Simulation summary

PBEsol predicts that Ag1 K1 O2 (space group P2<sub>1</sub>/c) has a v<sub>t</sub> (polycrystal) of 2.377 km s⁻¹ and a Debye temperature from elastic constants of 320.6 K.
r2SCAN gives beta-tin Si (space group I41/amd) an average DOS within approximately ±0.2 eV of the Fermi level of 0.332 states/eV per atom and an average v<sub>F</sub> of 13.04 10⁵ m/s.
PBE gives the (010) surface of O5 Ta1 V1 (space group P2<sub>1</sub>/m) (film thickness 9.4 Å) a surface formation energy of 0.64 J/m².
PBEsol gives a 2D sheet of In1 Sb1 Se2 Te1 a mean nearest-neighbor separation of 2.785 Å, a z<sub>max</sub> − z<sub>min</sub> of the atomic positions of 6.921 Å, a cell length a of 4.084 Å, a b-axis lattice constant of 7.030 Å, a mean interatomic distance between selenium and its 3 nearest neighbouring atoms of 2.829 Å and a mean interatomic distance between tellurium and its 3 nearest neighbouring atoms of 2.894 Å.